Calculated properties

When the (1 0 0) surface plane of skutterudite-type NiSb₃ is calculated with the study of adsorption in BEEF-vdW (on RPBE's structures), the BEEF-vdW ensemble uncertainty in the C adsorption energy is 0.22 eV, the BEEF-vdW uncertainty in the adsorption energy of CH₃ is 0.20 eV and the standard deviation of E_ads(C) − E_ads(CH₃) over the BEEF-vdW ensemble is 0.37 eV.